Simulation summary

formula & space group & theory & net magnetic moment μ [μB/atom] \\
\hline
CoCu5Pd3 & Imm2 & r²SCAN-L & 0.22 \\